Within r2SCAN+rVV10, cubic Ca4As2Te (Fd-3m, No. 227) is found to have a cell volume per atom of 34.7 Å³ per atom.
Within r²SCAN, tetragonal Nb2Ir2GaSb (I-42d, No. 122) is found to have a cell volume per atom of 19.0 Å³ per atom.
monoclinic K2NaPuBr6 (P21/c, No. 14) was studied in r2SCAN+rVV10, where its cell volume per atom equals 32.8 Å³ per atom.
Within r2SCAN+rVV10, monoclinic PtPuBr6 (C2/m, No. 12) is found to have a cell volume per atom of 31.1 Å³ per atom.